Computed values

* hydroxylated α-cristobalite SiO₂(101) (single silanols, 4.9 OH/nm²), band of the O-H stretch of weakly hydrogen-bonded OH bonded to Si (2 modes per cell) at the reacting site before the step O-HfCl3* + N2H4 → O-HfCl2(NHNH2)* + HCl (earlier: HfCl4 binds at O-H and loses Cl as HCl), simulation cell of 1.6 nm²: rev-vdW-DF2 (remark: not checked against measurements) IR band intensity per simulation cell (electric field along the surface normal) 77 km/mol